With PET-MAD-S 1.6 (machine-learned potential), we obtain for HfWN [Cm] (remark: without LO-TO splitting) a highest optical phonon frequency at Γ of 650 cm⁻¹.